Calculated properties

According to PET-OMat-S (machine-learned potential), Au2AgGa [I4/mmm] (on the lattice of Pt2AgGa) has a minimum optical phonon frequency ω_min at the Γ point (imaginary modes negative) of 83.70 cm⁻¹.
At the r2SCAN+rVV10 level, PbCd₃Se₃Te [Pmm2] shows a volume of 32.4 Å3/atom.
According to r2SCAN, ordered Rb₀.₅Na₀.₅AgTe [P3̄m1] has a ΔH_f of -0.72 eV/atom.
At the rMS-RPBEl level, ordered MoS₀.₅SeTe₀.₅ [P3m1] (fixed Sn₂SSe₂Te cell) shows an average DOS within approximately ±0.2 eV of the Fermi level of 0.561 states/eV per atom, a degree of spin polarisation around E_F of 95.62 % and a maximum local spin moment of 2.015 μB.